Computed values

Q: What does DFT-HSE06 give for Rb<sub>2</sub>AgLuF<sub>6</sub> in P2<sub>1</sub>/c?
A: The theoretical band gap is 5.09 eV.

Q: What does r2SCAN, of the electrons alone, at long wavelengths give for Ba<sub>5</sub>Mo<sub>2</sub>N<sub>7</sub> in P-1?
A: The birefringence is 0.106 and the refractive index is 2.430.

Q: What does G0W0 with spin-orbit coupling give for Zn<sub>2</sub>Ge<sub>2</sub>As<sub>3</sub>P in C2?
A: The theoretical band gap is 1.39 eV.

Task: estimate the DFT-r2SCAN result for orthorhombic strontium tin oxide in Pnma.
Answer: shear modulus 86 GPa and Young's modulus 218 GPa

Q: What does perturbation theory (r2SCAN) give for ordered RuSe<sub>0.5</sub>S<sub>1.5</sub> in R-3 (temperature: 600, bands: hse06, carriers: electrons, doping: 19)?
A: The electronic permittivity, as AMSET was given it is 15.0.

Q: What does DFT-r2SCAN give for the (001) surface of Ag6ZnIn2 in Cmcm?
A: The surface energy is 0.74 J/m2.

Q: What does DFT-r2SCAN give for GdIr in Cmcm (remark: with spin-orbit coupling)?
A: The energy above competing phases is 57 meV/atom.

Task: estimate the AMSET without the carriers' screening of phonons (r2SCAN's bands fitted to HSE06's, with spin-orbit coupling) result for Bi4Te3Se3 in R3m (temperature: 600, bands: hse06, carriers: holes, doping: 19).
Answer: Seebeck coefficient with 10¹⁹ holes per cm³ at 600 K by AMSET 128 μV/K, peak power factor with holes at 600 K by AMSET 7.8 μW/(cm K²), peak power factor with holes at 600 K by AMSET along the best axis 9.7 μW/(cm K²), ratio of the best axis's peak power factor with holes at 600 K by AMSET to the worst axis's at that doping 2.4 and peak figure of merit with holes at 600 K for an assumed lattice 0.36

Q: What does Boltzmann equation in the hybrid HSE06 give for defect chalcopyrite zinc aluminum telluride?
A: The share of the lattice thermal conductivity that is tunnelling between modes at 300 K by the Boltzmann equation in HSE06 is 0.62 %, the ratio of the best direction's lattice thermal conductivity to the worst's at 300 K by the Boltzmann equation in HSE06 is 1.14, the lattice thermal conductivity in its worst direction at 300 K by the Boltzmann equation in HSE06 is 5.57 W/(m K), the mean width of the phonons, as a share of their frequency, in HSE06 at 300 K is 0.8 % and the mean lattice thermal conductivity in HSE06 at 300 K is 5.82 W/(m K).

Q: What does phonons at Γ and the response to a field (r2SCAN+rVV10) give for MgHgSe2 in Pmn21 (temperature: 600, bands: hse06, carriers: electrons, doping: 19)?
A: The static permittivity, as AMSET was given it is 12.6 and the polar phonon's effective energy is 17 meV.

Task: estimate the DFT-r2SCAN result for CuNpTe<sub>2</sub> in P2<sub>1</sub>/c.
Answer: largest atomic moment 3.86 μB, magnetisation 0.43 T and lead of parallel spins over the best other order 4 meV per magnetic atom

Task: estimate the DFT-r2SCAN result for Fe8Al2Si in C2/m.
Answer: volume 12.0 Å³/atom

Task: estimate the DFT-r2SCAN result for the (0001) surface of LiMg8Au6 in R-3.
Answer: surface energy 0.87 J/m2

Task: estimate the DFT-HSE06 result for CsGaPH in P3m1.
Answer: energy of formation -0.40 eV/atom

Q: What does DFT-r2SCAN give for KAlTe<sub>2</sub> in I4/mcm?
A: The electronic permittivity by r2SCAN is 5.71.

Q: What does r2SCAN+rVV10 give for ordered InAs<sub>0.5</sub>P<sub>0.5</sub> in P-4m2?
A: The lattice thermal conductivity in its best direction at 300 K by the Boltzmann equation in r2SCAN is 38.68 W/(m K).